DFT results

## bare GaN(10-10) slab with one Mg replacing the nearest like top-layer atom that is not bonded to the active site, reaction Ga(CH3)3(g) → Ga(CH3)2* + CH3* (dissociative adsorption; Ga(CH3)2 goes to the N atom and CH3 to the Ga atom) at two bonded surface atoms (bare Ga and bare N), 1.32 nm² supercell
r2SCAN+rVV10 results
qB(reacting N, TS): -1.66 e
qB(reacting C, TS): -0.47 e

## 2×2 In adatom structure of clean InN(000-1), reaction GaCl3(g) → GaCl2* + Cl* (dissociative adsorption; GaCl2 goes to the In adatom and Cl to the N rest atom) at an adatom and the nearest rest atom (bare In and bare N), 1.30 nm² supercell
r2SCAN+rVV10 results
qB(reacting N, TS): -1.10 e
qB(reacting In, TS): 1.07 e
qB(reacting Ga, TS): 1.16 e
qB(reacting Cl, TS): -0.38 e